{"compound": "rhombohedral KBiS2 (11-20) deposited on rhombohedral KLaTe2 (10-11)", "method": "r2SCAN+rVV10 with HSE06 band edges", "remark": "this method missed its lab check", "conduction band offset of KBiS2 with respect to KLaTe2 [eV]": -1.30}
{"compound": "trigonal SnS2 (0001) deposited on rhombohedral Ge4As2Te7 (0001)", "method": "r2SCAN+rVV10 with HSE06 band edges", "conduction band offset of SnS2 with respect to Ge4As2Te7 [eV]": -0.07}
{"compound": "CoNi3Zn", "space_group": "P21/m", "method": "r2SCAN + spin-orbit coupling", "E_MAE [meV per magnetic atom]": 0.0026}
{"compound": "CuNiP2O7", "space_group": "C2", "system": "at 300 K", "method": "r2SCAN+U", "lattice component of thermal conductivity (κ_l) [W m⁻¹ K⁻¹]": 1.5, "k_L (no isotope scattering) [W m⁻¹ K⁻¹]": 1.5}
{"compound": "Au2KO4", "space_group": "I41/a", "method": "r²SCAN", "V_zz at the Au nucleus [×10²¹ V/m²]": 16.2, "asymmetry parameter η of the Au EFG tensor": 0.33}
{"compound": "PdRb2Te2", "space_group": "Immm", "method": "r2SCAN+rVV10 and r2SCAN", "effective mass of the hole polaron [m0]": 1.1}
{"compound": "Fe6Co", "space_group": "C2/m", "method": "r²SCAN", "second-order elastic constant C46 [GPa]": -3.2}
{"compound": "Ti3CrMg2S8", "space_group": "R-3m", "method": "r2SCAN + spin-orbit coupling", "orbital moment of Cr for c-axis magnetisation [μ_B]": -0.019, "orbital moment of Ti for c-axis magnetisation [μ_B]": -0.020, "orbital moment μ_L of Cr for spins parallel to the a axis [μ_B]": -0.017}
{"compound": "ordered BaHf0.5Ti0.5O3", "space_group": "P4mm", "system": "Fe-for-Hf substitution", "method": "r2SCAN with HSE06 band edges", "trap level E_t − E_v (2-/1-) [eV]": 3.13, "trap depth E_c − E_t (2-/1-) [eV]": 0.93}
{"compound": "AlGaCoFe", "space_group": "I-4m2", "method": "r²SCAN", "spin-wave velocity along the slowest direction [km s⁻¹]": 45}
{"compound": "RbVH2P2O6", "space_group": "Cmc21", "method": "r2SCAN+U", "r.m.s. amplitude of vibration of oxygen parallel to the a axis at 298 K [Å]": 0.103, "root mean square displacement (RMSD) of O along the crystallographic b axis at 298 K [Å]": 0.103, "rms displacement of O along c at 298 K [Å]": 0.135}
{"compound": "PtCoPbO6", "space_group": "P-31c", "method": "HSE", "max. abs. magnetic moment per Co atom (within atomic spheres) [μ_B]": 1.11}